Simulation summary

* AlNNiO(100) slab (space group P4/nmm), 7.1 Å slab: DFT (LDA) work function φ 4.5 eV
* GeSi5 (space group C2), neutral Ge-on-Si antisite defect (Ge(Si)) (site 1 of 6), 48-atom supercell, Ge-rich conditions: DFT-HSE06 (remark: doubtful: it includes the strain energy of another functional's geometry) defect formation energy 0.0 eV